DFT results

crystal, space group, functional, calculated E_gap [eV]
monoclinic Rb₃TlCu₂Nb₂O₂Te₆, P2₁, HSEsol, 2.07